{"compound": "hexagonal Al₂Co₃Mn₃Y₄", "space_group": "P6̄m2, #187", "method": "r²SCAN", "density [g/cm³]": 5.72, "energy above competing phases [meV/atom]": 87, "cohesive energy [eV/atom]": 4.16, "states at Fermi level [per eV per atom]": 0.61}
{"compound": "triclinic Cl₄Cu₂FK", "space_group": "P1̄, #2", "method": "r2SCAN+rVV10", "density [g/cm³]": 3.31, "energy above competing phases [meV/atom]": 30, "cohesive energy [eV/atom]": 3.29}
{"compound": "monoclinic MoO₇ScV", "space_group": "P2₁/c, #14", "method": "r2SCAN+rVV10", "density [g/cm³]": 3.38, "energy above competing phases [meV/atom]": 39, "cohesive energy [eV/atom]": 6.22}
{"compound": "orthorhombic As₂Cl₇Cs", "space_group": "Pnma, #62", "method": "r²SCAN", "density [g/cm³]": 2.75, "energy above competing phases [meV/atom]": 38, "cohesive energy [eV/atom]": 2.68}
{"compound": "orthorhombic MgMnO₄Si", "space_group": "Pnma, #62", "method": "r2SCAN+U+rVV10", "density [g/cm³]": 3.71, "energy above competing phases [meV/atom]": -4}
{"compound": "rhombohedral B₂NTi₂", "space_group": "R3̄m, #166", "method": "r²SCAN", "density [g/cm³]": 4.88, "energy above competing phases [meV/atom]": 72, "cohesive energy [eV/atom]": 6.68, "states at Fermi level [per eV per atom]": 0.34}
{"compound": "monoclinic Cr₂Se₅Sn", "space_group": "C2/m, #12", "method": "r2SCAN+rVV10", "density [g/cm³]": 5.65, "energy above competing phases [meV/atom]": 23, "cohesive energy [eV/atom]": 3.72, "states at Fermi level [per eV per atom]": 0.04}
{"compound": "TbSn3Bi5", "space_group": "P3m1", "method": "r2SCAN+rVV10", "density [g/cm³]": 8.33, "energy above competing phases [meV/atom]": 79, "states at Fermi level [per eV per atom]": 0.15}